the reaction AlClF2* → AlF2* + Cl* on Al/Co-terminated CoAl(110) by harmonic transition-state theory on r²SCAN+rVV10//rev-vdW-DF2 (remark: the same calculation in rev-vdW-DF2 missed its lab check on barriers; the slab's lower magnetic state isn't used) => log₁₀ of the forward rate constant kf (s⁻¹) at 200 °C 11.8, log₁₀ of the forward rate constant kf (s⁻¹) at 300 °C 12.0, log₁₀ of the forward rate constant kf (s⁻¹) at 400 °C 12.1, log10 kb (s⁻¹ per site, unit coverages) at 300 °C 9.8, reactive sticking coefficient at 300 °C (log10) 0.0
Br-transfer step from adsorbed MoO₂Br to the Mo(111) surface, MoO₂Br* → MoO₂* + Br* by harmonic transition-state theory on rev-vdW-DF2 (remark: this method missed its lab check on barriers) => log₁₀ of the forward rate constant kf (s⁻¹) at 200 °C 10.3, log₁₀ of the forward rate constant kf (s⁻¹) at 300 °C 10.7, log₁₀ of the forward rate constant kf (s⁻¹) at 400 °C 11.0, log10 kb (s⁻¹ per site, unit coverages) at 300 °C 8.4
Rh(CH₂CHCH₂)(CO)₂_ad → Rh(CH₂CCH₂)(CO)₂_ad + H_ad on RhSi(011) (MnP-type, Si-terminated, axes b < a < c) by harmonic transition-state theory on optB88-vdW//rev-vdW-DF2 (remark: the same calculation in rev-vdW-DF2 missed its lab check on barriers; the barrier may be too low, as DFT didn't follow the whole path) => log₁₀ of the forward rate constant kf (s⁻¹) at 200 °C -4.0, log₁₀ of the forward rate constant kf (s⁻¹) at 300 °C -0.9, log₁₀ of the forward rate constant kf (s⁻¹) at 400 °C 1.3, log10 kb (s⁻¹ per site, unit coverages) at 300 °C -2.7, reactive sticking coefficient at 300 °C (log10) 0.0
the reaction CH3NH* → CH3N* + H* on Al/Ni-terminated NiAl(110) by harmonic transition-state theory on rev-vdW-DF2 (remark: this method missed its lab check on barriers) => log₁₀ of the forward rate constant kf (s⁻¹) at 200 °C 6.6, log₁₀ of the forward rate constant kf (s⁻¹) at 300 °C 7.8, log₁₀ of the forward rate constant kf (s⁻¹) at 400 °C 8.7, log10 kb (s⁻¹ per site, unit coverages) at 300 °C 4.3
surface reaction (CH₃)₂NNH₂* + O* ⟶ CH₃N(CH₂)NH₂* + OH* on the Ru(0001) slab by harmonic transition-state theory on rev-vdW-DF2 (remark: this method missed its lab check on barriers) => log10 of the forward rate constant in site⁻¹ s⁻¹ at 200 °C and unit coverages -0.7, log10 of the forward rate constant in site⁻¹ s⁻¹ at 300 °C and unit coverages 1.6, log10 of the forward rate constant in site⁻¹ s⁻¹ at 400 °C and unit coverages 3.2, log10 kb (s⁻¹ per site, unit coverages) at 300 °C 3.3
bond scission in CH₃C* yielding CH₂C* + H* on hexagonal MoSi₂(101̄1) terminated by Si atoms by harmonic transition-state theory on optB88-vdW//rev-vdW-DF2 (remark: the same calculation in rev-vdW-DF2 missed its lab check on barriers) => log₁₀ of the forward rate constant kf (s⁻¹) at 200 °C 9.4, log₁₀ of the forward rate constant kf (s⁻¹) at 300 °C 9.9, log₁₀ of the forward rate constant kf (s⁻¹) at 400 °C 10.3, log10 kb (s⁻¹ per site, unit coverages) at 300 °C 8.0
surface reaction Ir(CH₂CHCH₂)* → Ir(CH₂CHCH)* + H* on the Si-terminated IrSi(011) surface (axes b < a < c) by harmonic transition-state theory on rev-vdW-DF2 (remark: this method missed its lab check on barriers; the barrier may be too low, as DFT didn't follow the whole path) => log₁₀ of the forward rate constant kf (s⁻¹) at 200 °C -1.7, log₁₀ of the forward rate constant kf (s⁻¹) at 300 °C 0.8, log₁₀ of the forward rate constant kf (s⁻¹) at 400 °C 2.5, log10 kb (s⁻¹ per site, unit coverages) at 300 °C 5.3
H-transfer step from adsorbed CH₂CCCHCHC to the Ir(211) surface, CH₂CCCHCHC* → CHCCCHCHC* + H* by harmonic transition-state theory on r²SCAN+rVV10//rev-vdW-DF2 (remark: the same calculation in rev-vdW-DF2 missed its lab check on barriers) => log₁₀ of the forward rate constant kf (s⁻¹) at 200 °C 6.6, log₁₀ of the forward rate constant kf (s⁻¹) at 300 °C 7.9, log₁₀ of the forward rate constant kf (s⁻¹) at 400 °C 8.8, log10 kb (s⁻¹ per site, unit coverages) at 300 °C 3.0
surface step cyclo[CCH₂CH₂CHCHCHCH₂CH]* → cyclo[CCH₂CHCHCHCHCH₂CH]* + H* on the Al-terminated θ-CuAl₂(001) surface by harmonic transition-state theory on r²SCAN+rVV10//rev-vdW-DF2 (remark: the same calculation in rev-vdW-DF2 missed its lab check on barriers) => log₁₀ of the forward rate constant kf (s⁻¹) at 200 °C 0.7, log₁₀ of the forward rate constant kf (s⁻¹) at 300 °C 2.9, log₁₀ of the forward rate constant kf (s⁻¹) at 400 °C 4.5, log10 kb (s⁻¹ per site, unit coverages) at 300 °C 6.1
CH₃CHCHC* decomposition to CH₂CHCHC* + H* on the Si termination of C49-TiSi₂(021) in the a < c < b cell setting by harmonic transition-state theory on optB88-vdW//rev-vdW-DF2 (remark: the same calculation in rev-vdW-DF2 missed its lab check on barriers) => log₁₀ of the forward rate constant kf (s⁻¹) at 200 °C -1.1, log₁₀ of the forward rate constant kf (s⁻¹) at 300 °C 1.4, log₁₀ of the forward rate constant kf (s⁻¹) at 400 °C 3.2, log10 kb (s⁻¹ per site, unit coverages) at 300 °C 1.9
reaction Ru(C6H6)* → Ru* + C6H6* on Ru/Si-terminated CsCl-type RuSi(110) by harmonic transition-state theory on optB88-vdW//rev-vdW-DF2 (remark: the same calculation in rev-vdW-DF2 missed its lab check on barriers; only an estimate, as no saddle converged) => log₁₀ of the forward rate constant kf (s⁻¹) at 200 °C -4.5, log₁₀ of the forward rate constant kf (s⁻¹) at 300 °C -1.4, log₁₀ of the forward rate constant kf (s⁻¹) at 400 °C 0.8, log10 kb (s⁻¹ per site, unit coverages) at 300 °C 13.1
the reaction CH3CH(CH3)NCCHNC(CH3)CH3* → CH3CH(CH3)NCCHN* + CH3CCH3* on Co/Si-terminated CoSi(100) by harmonic transition-state theory on RPBE//rev-vdW-DF2 => log₁₀ of the forward rate constant kf (s⁻¹) at 200 °C 5.6, log₁₀ of the forward rate constant kf (s⁻¹) at 300 °C 7.1, log₁₀ of the forward rate constant kf (s⁻¹) at 400 °C 8.2, log10 kb (s⁻¹ per site, unit coverages) at 300 °C 6.9, reactive sticking coefficient at 300 °C (log10) -4.6